Calculated properties

HSE06 gives the Ca–W complex (Ca<sub>Hf</sub>–W<sub>Hf</sub>) in monoclinic HfO<sub>2</sub> [P2<sub>1</sub>/c, monoclinic] (charge -1, spin 1/2, about C1 symmetry, nucleus: O with 1 W at 1.94 Å and 2 Hf at 2.14 to 2.16 Å, 1.94 Å from the atom with the most spin) an isotropic ¹⁷O hyperfine coupling a of 3.34 MHz, an axial ¹⁷O hyperfine coupling b (A∥ = a + 2b) of -5.20 MHz, a quadrupole coupling eQVzz/h of ¹⁷O of -2.71 MHz, a field-gradient asymmetry η of 0.81, a net spin on the atom (in its Voronoi cell) of 0.030 electrons and a net p spin on the atom (in its PAW sphere) of 0.003 electrons. HSE06 gives the As_2O≡Ga• defect near the interface of Al<sub>2</sub>O<sub>3</sub> on cation-ended In<sub>0.5</sub>Ga<sub>0.5</sub>As(001) (0.5 Å into the In0.5Ga0.5As from interface 2, the lower cation-terminated (001) face of In0.5Ga0.5As against Al2O3, total charge 0, reaction: Ga-F + H2O → Ga-OH + HF) (remark: one path at one site in one model; an end point may not be fully relaxed; the climb out of an intermediate well exceeds this barrier; more than one step, with one saddle converged; the path dips below its start; not checked against measurements) a forward barrier of 0.49 eV.